Compound, Symmetry, System, Method, Result
TlIrLi2, Fm-3m, -, DFT-r2SCAN, energy of formation -0.1 eV per atom
Ta3WC3, R3m, compare: mixture, BEEF-vdW, formation energy in BEEF-vdW -0.464 eV per atom; spread of the formation energy over BEEF-vdW's ensemble 0.169 eV per atom; spread of the energy above the mixture of its competing phases 16 meV per atom; share of the ensemble in which it lies below the mixture of its competing phases 4 %